Computed values

[scalar-relativistic Hartree-Fock] an isolated pair of neutral Cu and Sr atoms, lowest electronic state found, relative to the separate atoms (remark: not checked against measurements): V(r = 1.2 Å) = 48.90 eV, V(r = 1.3 Å) = 32.51 eV, V(r = 1.4 Å) = 21.98 eV, V(r = 1.5 Å) = 15.20 eV, V(r = 1.6 Å) = 10.81 eV, V(r = 1.8 Å) = 5.861 eV
[r²SCAN-D4//ωB97X-D3(BJ)] electron-induced dipolar dissociation of gaseous TaF5(OH2) into F⁻ and TaF4(OH2)⁺ (remark: not checked against measurements): thermochemical reaction threshold ΔE(0 K) = 9.56 eV
[HISS] wurtzite GaN, Ir_i, μ_tot(q = 0) = 1 μB, μ_tot(q = -1) = 0 μB (remark: such values missed their lab check): vertical emission energy for radiative electron capture at charge state 0 = 0.30 eV, vertical defect-to-conduction-band transition energy, initial charge -1 = 1.60 eV, vertical emission energy for radiative hole capture at charge state -1 = 2.46 eV, vertical optical ionization energy, hole to the valence band, initial charge state 0 = 3.76 eV
[a collision-limit estimate on ωB97M(2)//PBE0-D3(BJ)] gas-phase reaction Fe(C2H4)(CO)4 → Fe(CO)4 + C2H4 (remark: not checked against measurements; far from the other functionals; a ground state's spin is unsure): upper limit of log10 k∞ (k∞ in s⁻¹) at 200 °C = -4.4, upper limit of log10 k∞ (k∞ in s⁻¹) at 300 °C = -0.2, upper limit of log10 k∞ (k∞ in s⁻¹) at 400 °C = 2.7
[HSE06] gamma-InSe in R3m, B on Se's site, on the 3a site with 3 In neighbours at a mean 2.65 Å: shortest B–In bond length, q = 0 = 2.25 Å, off-center displacement of B (charge state 0) = 1.55 Å, shortest B–In bond length, q = -1 = 2.22 Å, off-center displacement of B (charge state -1) = 1.43 Å
[r²SCAN+rVV10] bare TiN(100), reaction Ru(EtCp)(dmpd) → C14H19Ru* + H* (by C-H scission, with the H going to the surface's N; Ru(EtCp)(dmpd) = (2,4-dimethylpentadienyl)(ethylcyclopentadienyl)ruthenium), 1.16 nm² cell: qB(reacting Ti, TS) from Bader charge analysis = 1.88 e, qB(reacting N, TS) from Bader charge analysis = -1.73 e, qB(reacting C, TS) from Bader charge analysis = -0.44 e, qB(reacting H, TS) from Bader charge analysis = 0.35 e
[LAK] Nb3Al2C in P4132, r2SCAN structure: mean Fermi velocity vF = 3.20 ×10⁵ m/s
[r²SCAN with spin–orbit coupling + Boltzmann transport with a constant relaxation time] monoclinic InPt2Sr2 in C2/c, no. 15, crystal structure from r²SCAN, cell edges b, c, a in order of increasing length (remark: the same calculation in r2SCAN missed its lab check on Hall coefficients for a constant mean free path; a component's sign depends on the scattering that is assumed): orientation-averaged normal Hall coefficient at 295 K (low field, negative for n-type conduction) = -19.0 ×10⁻¹⁰ m³/C
[HSE06 on r²SCAN geometries] Nb-substituted β-Ga2O3 (C2/m, Nb on Ga sites, Nb/(Nb+Ga) = 4.17 at.%, 1.6×10²¹ cm⁻³), periodic neutral impurity centers of C1h symmetry, 6 O in the first coordination shell, pristine r2SCAN lattice vectors, non-SOC calculation (remark: not checked against measurements; dopant states pin the Fermi level, so the carrier count is an estimate): calculated mean energy of the majority-spin Nb d level in the gap (above the valence band edge) = 4.03 eV, calculated bottom of the majority-spin Nb d level in the gap (above the valence band edge) = 3.99 eV, calculated top of the majority-spin Nb d level in the gap (above the valence band edge) = 4.07 eV, filling of the majority-spin Nb d level in the gap = 100 %, share on Nb of the majority-spin Nb d level in the gap = 82 %
[r²SCAN with a full core hole] amorphous InGaZnO4 of low density (5.53 g/cm³), O atom (neighbours Ga at 1.81 Å (which has 4 O), Zn at 1.99 Å (4 O), In at 2.06 Å (4 O); 1.8 Å from the defect) at an O vacancy (charge +2; the missing O was bonded to 3 In and 1 Ga; nearest metals Ga at 2.1 Å, In at 2.4 Å, In at 2.4 Å, In at 2.6 Å and In at 3.1 Å) (remark: such values missed their lab check; a learned potential made the glass): ΔE_onset (O K-edge XAS, relative to the same atom without the defect) = 0.69 eV, centre-of-gravity shift of the O K-edge absorption spectrum with respect to the same atom in the defect-free cell = -0.12 eV
[r²SCAN+rVV10] Si27C18O45H54 model of organosilicate glass (SiCOH) with a methyl-to-silicon ratio of 2:3, reaction Si-CH3 + HCl → Si-Cl + CH4 of one molecule with one Si-CH3 bond, pristine host without the molecule, one typical scissile bond (1.85 Å), target Si bearing 3 O and 1 C, leaving-group C attached to 3 H and 1 Si at 108°, 112° and 113° to the scissile bond (remark: the glass is a bond-switching model): Bader charge on Si at the site of attack = 3.15 e, net Bader charge on the departing C = -0.79 e
[HSE06 ΔSCF on r²SCAN geometries] 4H-SiC in P63mc, F on C's site next to a vacancy of C, 4H polytype, charge -1, on the C site with 4 Si at 1.89 Å, atom: F with 1 Si at 1.62 Å, part of the defect (remark: such values missed their lab check, which had only other elements): F 1s BE shift referenced to the fluorine-on-carbon defect with charge +1 = -2.09 eV
[r2SCAN] tetragonal (P42/nmc) ZrO2 with Lu on 6.25% of the cation sites and compensating vacancies on 1.56% of the O sites, stress-free, one quasi-random Zr30Lu2O63 cell (remark: not checked against measurements): pseudocubic short-axis length = 5.103 Å, pseudocubic lattice parameter bpc, with apc ≤ bpc ≤ cpc = 5.107 Å, longest pseudocubic lattice constant = 5.202 Å
[PBE0-D3(BJ)//ωB97X-D3(BJ)] gas-phase ion-pair formation e⁻ + HfI(NMe2)2 → HfI(NMe2)⁺ + NMe2⁻ + e⁻ (remark: not checked against measurements): thermochemical reaction threshold ΔE(0 K) = 9.90 eV
[ωB97M-V//ωB97X-D3(BJ)] gas-phase elimination of atomic fluorine from C2F5COF⁺ yielding CF3CF2CO⁺, parent molecule: pentafluoropropionyl fluoride (remark: not checked against measurements): ΔE of dissociation at 0 K = 1.55 eV
[PBEsol ΔSCF on r²SCAN geometries] wurtzite AlN in P63mc, Ru on Al's site, charge +1, atom: Al with 4 N at 1.88 to 1.96 Å, 4.8 Å from the defect (remark: such values missed their lab check, which had only other elements): change in aluminum 2p binding energy from its perfect-crystal value = 0.54 eV
[LC-ωPBE-D3(BJ)/SMD//B3LYP-D4] aqueous Si-F bond hydrolysis in the halogen-etched Si model cluster Si(SiH3)3-F, neat H₂O, associative path, 6 added explicit H₂O (remark: this method missed its lab check; the change with temperature is unreliable): log₁₀(k_TST/s⁻¹) per bond (pure H₂O, 80 °C) = 2.4, log₁₀(k_TST/s⁻¹) per bond (pure H₂O, 160 °C) = 2.6
[transition-state theory on HSE06-D3(BJ)//r²SCAN+rVV10 with a CCSD(T) cluster correction] α-quartz SiO2(0001) with a silanol number of 9.7 OH/nm² (all geminal), etch step (*O)2SiF2 + SF4(g) → (*O)SiF3 + *OSF3 (SF4 breaking the Si-O back bond), supercell cross-section 1.44 nm² (remark: r2SCAN+rVV10 missed its lab check on barriers): base-10 logarithm of the reaction rate in s⁻¹ per unoccupied site, starting from the gaseous reactant at 1 Torr and 25 °C = -34.3, base-10 logarithm of the reaction rate in s⁻¹ per unoccupied site, starting from the gaseous reactant at 1 Torr and 250 °C = -19.7, base-10 logarithm of the reaction rate in s⁻¹ per unoccupied site, starting from the gaseous reactant at 1 Torr and 600 °C = -11.7, decadic logarithm of the barrier-crossing rate constant in s⁻¹ from the adsorbed state at 25 °C = -30.3, decadic logarithm of the barrier-crossing rate constant in s⁻¹ from the adsorbed state at 250 °C = -12.6, decadic logarithm of the barrier-crossing rate constant in s⁻¹ from the adsorbed state at 600 °C = -3.2
[rev-vdW-DF2//r²SCAN+rVV10] clean Si(001)-2×1, reaction PH3(g) → PH2* + H* (dissociative adsorption) at the two atoms of one dimer (bare Ge and bare Ge), 2.36 nm² cell (remark: r2SCAN+rVV10 missed its lab check on barriers): relative energy of the transition state (zero = separated reactants) = -0.03 eV, reverse barrier = 1.31 eV
[r²SCAN+rVV10] W(110) with a terrace I coverage of 3.5 nm⁻², etch step *WI + *I → WI2(g) (the W is an adatom, and takes I from the terrace), 1.13 nm^2 surface supercell (remark: another form of the site takes a further ligand with no barrier): ZPE correction to the activation energy = -0.01 eV
[r²SCAN-D4//ωB97X-D3(BJ)] gaseous CCl2, name: dichloromethylene: adiabatic ionisation energy = 8.90 eV
[r²SCAN-D4/SMD//B3LYP-D4] the aqueous oxidation of the In-Sb bond of InCl2(H2O)-SbH2 (a cluster model of InSb) by H2O2, 3 further explicit waters, etchant at 1 mol/L, multistep oxidation (remark: this method missed its lab check; in ωB97M-V/SMD it lies below a neighboring minimum, so is no barrier from that side; the vibrations don't confirm a saddle; includes the metal's uptake of water; the metal may hold too few waters): relative Gibbs energy of TS3 (In-Sb scission, 25 °C, separated reactants = 0) = -247.3 kJ/mol
[HSE06 on r²SCAN geometries] amorphous In-Ga-Zn-O (In:Ga:Zn = 3:1:1), In atom (neighbours O at 2.07, 2.11, 2.13, 2.16 and 2.22 Å; nearest metal In at 3.25 Å; 3.79 Å from the defect) at an O vacancy (charge +1; the missing O was bonded to 1 In and 3 Zn; nearest metals In at 2.1 Å, Zn at 2.2 Å, Zn at 2.5 Å, Zn at 2.7 Å and Zn at 3.3 Å) (remark: a learned potential made the glass; it may ionize in a larger cell; this form is never the stable one in HSE06): s-channel spin population in the atom's projector augmented-wave sphere = 0.006 electrons, p-projected spin density integrated over the atomic PAW sphere = 0.002 electrons, d contribution to the atomic spin moment inside the PAW sphere = 0.000 electrons
[r²SCAN+rVV10] Cl-passivated Ge(001)-(2×1), neutral Ga atom on Ge's site, periodic surface cell, 1.28 nm²: mean Ga-host bond distance (Ga in the 6th atomic layer) = 2.43 Å, mean length of the Ga atom's bonds to the host (in the ninth atomic layer) = 2.43 Å, mean length of the Ga atom's bonds to the host (in the top atomic layer, without that site's Cl) = 2.43 Å